rhombohedral Y2SnSb (space group R-3m, rhombohedral), (10-17)-oriented surface by r2SCAN meta-GGA -> workfunction 3.64 eV
tetragonal Ni8Cu6Sb5 (space group I-4, tetragonal) by r2SCAN meta-GGA -> shear modulus G 42 GPa, E-modulus 116 GPa